Within hybrid DFT (HSE06), orthorhombic ordered In0.25Al0.75P (Pmm2) (fixed InAl3As4 cell) is found to have a mean distance to the closest neighbouring atom of 2.475 angstrom and a ⟨d_NN⟩ (P site, 4-fold coordination) of 2.506 angstrom.
C15 TaV2 (Fd-3m) (+1.6% biaxial strain in the (111) plane, other dimensions held) was studied in DFT (r2SCAN), where its mean distance to the closest neighbouring atom equals 2.667 angstrom, its shortest Ta–neighbor distance in the first coordination shell equals 2.954 angstrom and its longest Ta bond length in the first coordination shell equals 3.117 angstrom.
Within DFT (r2SCAN), trigonal AgC2N3 (P3121) (+2.25% shear strain between [0001] and [11-20]) is found to have a mean distance to the closest neighbouring atom of 1.334 angstrom, a shortest Ag–neighbor distance in the first coordination shell of 2.052 angstrom and a longest Ag bond length in the first coordination shell of 2.056 angstrom.
Within DFT (r2SCAN), orthorhombic NbCoMo4 (Cmmm) (fixed NbWMo4 cell) is found to have a mean distance to the closest neighbouring atom of 2.726 angstrom and a ⟨d_NN⟩ (Co site, 8-fold coordination) of 2.770 angstrom.
NiSi2 (Fm-3m) (+2% biaxial strain in the (001) plane, other dimensions held) was studied in DFT (r2SCAN), where its mean distance to the closest neighbouring atom equals 2.362 angstrom, its shortest Ni–neighbor distance in the first coordination shell equals 2.362 angstrom and its longest Ni bond length in the first coordination shell equals 2.362 angstrom.
baddeleyite titanium dioxide (ε_biax = +3% in the (001) plane, all other strains zero) was studied in DFT-PBEsol, where its mean distance to the closest neighbouring atom equals 1.909 angstrom, its shortest O–neighbor distance in the first coordination shell equals 1.876 angstrom and its longest O bond length in the first coordination shell equals 2.380 angstrom.
Within DFT (r2SCAN), hexagonal TiNiGa (P-62m) (ε_biax = +1% in the (10-10) plane, all other strains zero) is found to have a mean distance to the closest neighbouring atom of 2.497 angstrom, a shortest Ga–neighbor distance in the first coordination shell of 2.421 angstrom and a longest Ga bond length in the first coordination shell of 2.499 angstrom.
Be2HgZnSe4 (Cm) (+3.6% shear strain between [100] and [010]) was studied in DFT (r2SCAN), where its mean distance to the closest neighbouring atom equals 2.309 angstrom, its shortest Se–neighbor distance in the first coordination shell equals 2.193 angstrom and its longest Se bond length in the first coordination shell equals 2.621 angstrom.
Within DFT (r2SCAN), trigonal TaTi2SiC4 (P3m1) (uniaxial strain ∥ [0001]: -2.4%, transverse dimensions constant) is found to have a mean distance to the closest neighbouring atom of 1.964 angstrom, a shortest Si–neighbor distance in the first coordination shell of 1.858 angstrom and a longest Si bond length in the first coordination shell of 1.985 angstrom.
Within DFT (r2SCAN), CGe2Si5 (P3m1) (+1.5% shear strain between [11-20] and [1-100]) is found to have a mean distance to the closest neighbouring atom of 2.222 angstrom, a shortest C–neighbor distance in the first coordination shell of 2.016 angstrom and a longest C bond length in the first coordination shell of 2.247 angstrom.
Within DFT (r2SCAN), cubic HfRu4Pt (F-43m) (fixed HfCo4Pt cell) is found to have a mean distance to the closest neighbouring atom of 2.517 angstrom and a ⟨d_NN⟩ (Ru site, 6-fold coordination) of 2.393 angstrom.
Within DFT (r2SCAN), tetragonal ZrIr2Zn (P4/mmm) (ε_biax = +1.5% in the (110) plane, all other strains zero) is found to have a mean distance to the closest neighbouring atom of 2.773 angstrom, a shortest Zr–neighbor distance in the first coordination shell of 2.773 angstrom and a longest Zr bond length in the first coordination shell of 2.994 angstrom.
Within r2SCAN+D3(BJ), trigonal HfSnSe2Te2 (P-3m1) (uniaxial strain ∥ [0001]: -3.6%, transverse dimensions constant) is found to have a mean distance to the closest neighbouring atom of 2.794 angstrom, a shortest Hf–neighbor distance in the first coordination shell of 2.861 angstrom and a longest Hf bond length in the first coordination shell of 2.861 angstrom.
tetragonal Zn5Tl2S8 (I-4m2) (fixed Zn5In2S8 cell) was studied in DFT (r2SCAN), where its mean distance to the closest neighbouring atom equals 2.338 angstrom and its ⟨d_NN⟩ (Tl site, 4-fold coordination) equals 2.530 angstrom.
Within DFT (r2SCAN), orthorhombic Y2Co2In (Immm) (fixed Y2Ir2In cell) is found to have a mean distance to the closest neighbouring atom of 2.654 angstrom and a ⟨d_NN⟩ (Co site, 10-fold coordination) of 2.971 angstrom.
trigonal Ti2PtS2Se4 (P3m1) (fixed Sn2PtS2Se4 cell) was studied in rVV10, where its mean distance to the closest neighbouring atom equals 2.580 angstrom and its ⟨d_NN⟩ (Ti site, 6-fold coordination) equals 2.622 angstrom.
Within DFT (r2SCAN), tetragonal CsCd4P2As (P4/mmm) (fixed CsMg4P2As cell) is found to have a mean distance to the closest neighbouring atom of 2.788 angstrom and a ⟨d_NN⟩ (Cd site, 4-fold coordination) of 2.727 angstrom.
Within DFT (r2SCAN), hexagonal V2PdN (P6_3/mmc) (fixed Ti2PdN cell) is found to have a mean distance to the closest neighbouring atom of 2.221 angstrom and a ⟨d_NN⟩ (V site, 3-fold coordination) of 2.014 angstrom.
tetragonal Hg4SSeTe2 (I-42m) (uniaxial strain ∥ [110]: +2.4%, transverse dimensions constant) was studied in DFT (r2SCAN), where its mean distance to the closest neighbouring atom equals 2.691 angstrom, its shortest Hg–neighbor distance in the first coordination shell equals 2.625 angstrom and its longest Hg bond length in the first coordination shell equals 2.838 angstrom.
Within DFT (r2SCAN), tetragonal Zr4CuAg (P4/mmm) (fixed Zr4AuAg cell) is found to have a mean distance to the closest neighbouring atom of 2.988 angstrom and a ⟨d_NN⟩ (Cu site, 12-fold coordination) of 3.025 angstrom.
orthorhombic tellurium dioxide (Fdd2) (sheared by +1.5% between the [100] and [010] axes) was studied in hybrid DFT (HSE06), where its mean distance to the closest neighbouring atom equals 1.871 angstrom, its shortest Te–neighbor distance in the first coordination shell equals 1.869 angstrom and its longest Te bond length in the first coordination shell equals 2.122 angstrom.
rhombohedral germanium selenide (R-3m) (sheared by +3.6% between the [1-100] and [11-20] axes) was studied in r2SCAN+rVV10, where its mean distance to the closest neighbouring atom equals 2.521 angstrom, its shortest Se–neighbor distance in the first coordination shell equals 2.521 angstrom and its longest Se bond length in the first coordination shell equals 2.578 angstrom.
Within DFT (r2SCAN), orthorhombic Ta2Nb2AsN3 (Pmm2) (ε_biax = +1.6% in the (001) plane, all other strains zero) is found to have a mean distance to the closest neighbouring atom of 2.325 angstrom, a shortest N–neighbor distance in the first coordination shell of 2.288 angstrom and a longest N bond length in the first coordination shell of 2.331 angstrom.
Within DFT (r2SCAN), tetragonal germanium disulfide (I-42d) (uniaxial strain ∥ [110]: +2.4%, transverse dimensions constant) is found to have a mean distance to the closest neighbouring atom of 2.230 angstrom, a shortest Ge–neighbor distance in the first coordination shell of 2.230 angstrom and a longest Ge bond length in the first coordination shell of 2.231 angstrom.
Within DFT (r2SCAN), tetragonal TaMoVCrC2 (P4mm) (uniaxial strain ∥ [110]: +2%, transverse dimensions constant) is found to have a mean distance to the closest neighbouring atom of 2.021 angstrom, a shortest Ta–neighbor distance in the first coordination shell of 2.148 angstrom and a longest Ta bond length in the first coordination shell of 2.237 angstrom.
Within DFT (r2SCAN), orthorhombic AlBN2 (Pmn2_1) (ε_biax = -1.5% in the (001) plane, all other strains zero) is found to have a mean distance to the closest neighbouring atom of 1.623 angstrom, a shortest N–neighbor distance in the first coordination shell of 1.529 angstrom and a longest N bond length in the first coordination shell of 1.851 angstrom.
Within DFT-PBEsol, cubic RhY (Pm-3m) (fixed RhIn cell) is found to have a mean distance to the closest neighbouring atom of 2.763 angstrom and a ⟨d_NN⟩ (Y site, 8-fold coordination) of 2.763 angstrom.
Within hybrid DFT (HSE06), cubic TiRuFeGe (F-43m) (uniaxial strain ∥ [001]: +3%, transverse dimensions constant) is found to have a mean distance to the closest neighbouring atom of 2.577 angstrom, a shortest Ge–neighbor distance in the first coordination shell of 2.577 angstrom and a longest Ge bond length in the first coordination shell of 2.577 angstrom.
Within DFT (r2SCAN), orthorhombic Sc4As3S (Cmmm) (fixed Sc4As3Se cell) is found to have a mean distance to the closest neighbouring atom of 2.732 angstrom and a ⟨d_NN⟩ (S site, 6-fold coordination) of 2.740 angstrom.
Within DFT (r2SCAN), orthorhombic BaMg2O3 (Immm) (ε_biax = +1.6% in the (100) plane, all other strains zero) is found to have a mean distance to the closest neighbouring atom of 2.173 angstrom, a shortest Ba–neighbor distance in the first coordination shell of 2.776 angstrom and a longest Ba bond length in the first coordination shell of 2.931 angstrom.
cubic barium disilicide (P4_332) (uniaxial strain ∥ [001]: +1.5%, transverse dimensions constant) was studied in hybrid DFT (HSE06), where its mean distance to the closest neighbouring atom equals 2.763 angstrom, its shortest Ba–neighbor distance in the first coordination shell equals 3.382 angstrom and its longest Ba bond length in the first coordination shell equals 3.429 angstrom.
monoclinic Cu2Al2SeSTe2 (C2) (uniaxial strain ∥ [010]: +3%, transverse dimensions constant) was studied in DFT (r2SCAN), where its mean distance to the closest neighbouring atom equals 2.412 angstrom, its shortest Te–neighbor distance in the first coordination shell equals 2.585 angstrom and its longest Te bond length in the first coordination shell equals 2.621 angstrom.